First-principles data

At the rev-vdW-DF2 level, the reaction Rh(EtCp)(cod)* → Rh(cyclo[CH2CH2CHCHCH2CHCHCH])(EtCp)* + H* on Rh(211) precovered with 1.1 (EtCp) per nm² (1.78 nm² cell, cod: 1,5-cyclooctadiene) shows a transition-state C–H bond length for the bond being broken of 1.52 angstrom, an imaginary frequency of the transition state (magnitude, rigid slab) of 924 cm^-1, a net Bader charge of the adsorbate at the transition state of -0.38 e and a ΔE$_{ZPE}$‡ for the forward reaction of -0.22 eV.